Computed values

At the rev-vdW-DF2 level, orthorhombic SnCl3Br (Pmn21, No. 31) (under an applied pressure of 0.5 GPa) shows a me* of 0.69 mₑ. At the DFT-PBEsol level, Al4GaP5 (I-4) (remark: doubtful) shows a me* of 0.32 mₑ. According to BEEF-vdW, Fr2NiF6 (Fm-3m) (-0.75% biaxial strain in the (001) plane) (remark: doubtful) has a me* of 4.71 mₑ. At the DFT-r2SCAN level, trigonal SrPbH2O2ClBr (P3m1, No. 156) (uniaxial strain ∥ [11-20]: +0.8%) shows a me* of 0.51 mₑ. At the DFT-r2SCAN level, LiS (P63/mmc) (+1.5% biaxial strain in the (0001) plane) shows a me* of 0.58 mₑ. According to DFT-r2SCAN, orthorhombic K2PdS2 (Cmc21, No. 36) has a me* of 0.80 mₑ. At the DFT-r2SCAN level, rhombohedral HgGaN3O6 (R3, No. 146) shows a me* of 0.50 mₑ. At the DFT-PBEsol level, orthorhombic W3MoO12 (Pmm2, No. 25) (-0.5% (010) biaxial strain) (remark: doubtful) shows a me* of 0.23 mₑ. According to DFT (LDA), CuBiO2 (Pma2) (remark: doubtful) has a me* of 0.55 mₑ. At the DFT-HSE06 level, orthorhombic Cs2ZnSi (Cmcm, No. 63) shows a me* of 0.49 mₑ. At the TASK level, rhombohedral BaCaSn2O6 (R32, No. 155) shows a me* of 0.34 mₑ. According to DFT-HSE06, CsPbBr3 (P4/mbm) (-2% uniaxial strain along [001]) (remark: doubtful: the result may have an error that comes from the set-up or the analysis) has a me* of 0.26 mₑ. According to LAK, MoW3Te8 (Imm2) (+1% biaxial strain in the (010) plane) has a me* of 0.62 mₑ. According to rSCAN, PbGe2Br6 (C2/m) has a me* of 0.42 mₑ. According to r2SCAN+D3(BJ)-ATM, tetragonal C6H8FNTe2 (P41, No. 76) (remark: doubtful) has a me* of 1.77 mₑ. At the r2SCAN+D3(BJ) level, monoclinic C16H12S2 (P21, No. 4) (remark: doubtful: the cell isn't fully relaxed) shows a me* of 5.60 mₑ.